| Crystal | Space group | System | Method | Result |
|---|---|---|---|---|
| monoclinic AcLaSeTe3Tl2 | C2/m | under biaxial strain of -0.5% in the (001) plane | HSE06 | distance from Te to its farthest first-shell neighbor 3.500 Å; perpendicular strain ε⊥ along the (001) normal 0.455 % |
| ZrSnTe10 | Amm2 | at 6 GPa | r2SCAN+rVV10 | distance from Te to its farthest first-shell neighbor 3.942 Å; relative volume variation -16.40 % |
| monoclinic GaS3Sb3Te3 | Pm | -1.5% [010] uniaxial strain | r2SCAN+D3(BJ) | distance from Te to its farthest first-shell neighbor 3.475 Å; average transverse strain 0.513 % |
| Te2O3F2 | P-1 | +2.4% uniaxial strain along [100] | r2SCAN+D3(BJ) | distance from Te to its farthest first-shell neighbor 2.485 Å; average transverse strain -0.612 % |
| monoclinic Bi3GaS3Te3 | Pm | under biaxial strain of -1.2% in the (001) plane | r2SCAN+rVV10 | distance from Te to its farthest first-shell neighbor 3.046 Å; perpendicular strain ε⊥ along the (001) normal 1.536 % |
| SeTe | C2/m | -1% biaxial strain in the (001) plane | r2SCAN+D3(BJ) | distance from Te to its farthest first-shell neighbor 2.951 Å; perpendicular strain ε⊥ along the (001) normal 1.045 % |
| La2YBiTe2 | Imm2 | -2.4% uniaxial strain along [001] | r2SCAN | distance from Te to its farthest first-shell neighbor 3.263 Å; average transverse strain 0.851 % |
| triclinic C8H8O2Te2 | P-1 | under biaxial strain of -0.5% in the (001) plane | HSE06+D3 | distance from Te to its farthest first-shell neighbor 2.122 Å |
| monoclinic Rb4SSe4Te | Cm | under biaxial strain of +2.4% in the (100) plane | HSE06 | distance from Te to its farthest first-shell neighbor 2.540 Å |
| monoclinic Be4Mg2SeTe5 | Cm | at a pressure of 1 GPa | r2SCAN | distance from Te to its farthest first-shell neighbor 2.757 Å; relative volume variation -1.806 % |
| monoclinic BiP2SbTe6 | Cm | under biaxial strain of -1.5% in the (100) plane | r2SCAN+D3(BJ) | distance from Te to its farthest first-shell neighbor 3.055 Å; perpendicular strain ε⊥ along the (100) normal 1.095 % |
| triclinic C6H8B2Te4 | P-1 | at a pressure of 0.5 GPa | HSE06+D3 | distance from Te to its farthest first-shell neighbor 1.667 Å; relative volume variation -7.416 % |
| β-O2Te | Pbca | at a pressure of 4 GPa | HSE06+D3 | distance from Te to its farthest first-shell neighbor 2.118 Å; relative volume variation -9.959 % |
| orthorhombic HfS2SnTe2 | Imma | under biaxial strain of +1.2% in the (001) plane | r2SCAN | distance from Te to its farthest first-shell neighbor 2.922 Å; perpendicular strain ε⊥ along the (001) normal -1.230 % |
| monoclinic ordered PdTe0.5Se1.5 | Pc | under biaxial strain of +0.75% in the (010) plane | rev-vdW-DF2 | distance from Te to its farthest first-shell neighbor 2.702 Å; perpendicular strain ε⊥ along the (010) normal -0.857 % |
| monoclinic Bi4CrTe7 | C2/m | under biaxial strain of -1.6% in the (010) plane | PBEsol | distance from Te to its farthest first-shell neighbor 3.309 Å; perpendicular strain ε⊥ along the (010) normal 1.497 % |
| W3Se4STe | Cm | at 2 GPa | r2SCAN+D3(BJ) | distance from Te to its farthest first-shell neighbor 2.705 Å; relative volume variation -3.965 % |
| orthorhombic AsCu3Te4 | Pmn2_1 | under biaxial strain of -0.75% in the (001) plane | r2SCAN | distance from Te to its farthest first-shell neighbor 2.700 Å; perpendicular strain ε⊥ along the (001) normal 0.514 % |
| triclinic Cu4Pb4SSe4Te | P-1 | - | r2SCAN | distance from Te to its farthest first-shell neighbor 2.686 Å |
| monoclinic SSb2Te2 | Cm | at a pressure of 6 GPa | r2SCAN+D3(BJ) | distance from Te to its farthest first-shell neighbor 3.156 Å; relative volume variation -14.67 % |
| VPtSe3Te | Cm | +3% biaxial strain in the (100) plane | r2SCAN+D3(BJ) | distance from Te to its farthest first-shell neighbor 2.798 Å; perpendicular strain ε⊥ along the (100) normal -4.443 % |
| monoclinic Ag10SSeTe4 | C2 | at a pressure of 4.5 GPa | r2SCAN | distance from Te to its farthest first-shell neighbor 3.129 Å; relative volume variation -9.513 % |
| Cu2HfTe3 | C2/m | -2.4% uniaxial strain along [100] | HSE06 | distance from Te to its farthest first-shell neighbor 3.059 Å; average transverse strain 0.480 % |
| CTe2 | Pbcn | -1.2% biaxial strain in the (001) plane | HSE06+D3 | distance from Te to its farthest first-shell neighbor 1.896 Å |
| monoclinic CdPb4S2Te3 | Cm | at a pressure of 1 GPa | r2SCAN | distance from Te to its farthest first-shell neighbor 3.763 Å; relative volume variation -2.635 % |
| orthorhombic ordered SnS0.75Te0.25 | Cmmm | at a pressure of 6 GPa | r2SCAN | distance from Te to its farthest first-shell neighbor 2.997 Å; relative volume variation -8.944 % |
| monoclinic Ag2CdS3SiTe | Cm | under biaxial strain of +0.8% in the (001) plane | HSE06 | distance from Te to its farthest first-shell neighbor 2.810 Å; perpendicular strain ε⊥ along the (001) normal -1.037 % |
| monoclinic Hg3Se4Te2Zn3 | Cm | under biaxial strain of -1.6% in the (100) plane | HSE06 | distance from Te to its farthest first-shell neighbor 2.775 Å; perpendicular strain ε⊥ along the (100) normal 1.620 % |
| orthorhombic HgPb3Se2Te2 | Cmmm | under biaxial strain of -2.4% in the (010) plane | r2SCAN | distance from Te to its farthest first-shell neighbor 3.295 Å; perpendicular strain ε⊥ along the (010) normal 1.179 % |
| IrAsTe | Pca21 | - | HSE06 | distance from Te to its farthest first-shell neighbor 2.654 Å |
| Hf4ZrS8Te2 | C2/m | at 1 GPa | r2SCAN+D3(BJ) | distance from Te to its farthest first-shell neighbor 2.857 Å; relative volume variation -4.220 % |
| orthorhombic Bi2O6Te | Cmce | at a pressure of 3 GPa | r2SCAN | distance from Te to its farthest first-shell neighbor 1.945 Å; relative volume variation -2.357 % |